Computed values

formula & case & theory & remark & domain-wall energy [mJ/m²] & coherent domain-wall motion barrier per step, with O kept in its cation tetrahedron [mJ/m²] & change in polarization across the wall, with oxygen staying in its cation tetrahedron [μC/cm2] \\
\hline
180° domain wall on the (110) plane of Pca2_1 Hf$_{0.5}$Zr$_{0.5}$O$_2$ & with the tetragonal pattern kept and the polar layers in register, cations ordered in planes that alternate along b & r2SCAN meta-GGA & not checked against measurements & 317.4 & 53.5 & 104.1 \\